First-principles data

Calculations on LiPt2CdH (P4/mmm) with DFT (r2SCAN) yield an EFG tensor eigenvalue V_zz for H of 0.01 ×10²¹ V/m².
Calculations on Mg2NiI6 (P-31m) with r2SCAN+U+rVV10 yield an average volume per atom of 33.0 A^3/atom.